r2SCAN on HSE06 geometries gives Ge on Ga's site next to Li on Ga's site in wurtzite GaN [P63mc] (charge 0, spin 1/2, about Cs symmetry, nucleus: Ga with 4 N at 1.93 to 1.95 Å, 1.94 Å from the atom with the most spin) a ⁶⁹Ga quadrupolar coupling constant C_Q of 13.1 MHz and a spin density integrated over the atom's Voronoi cell of -0.006 electrons.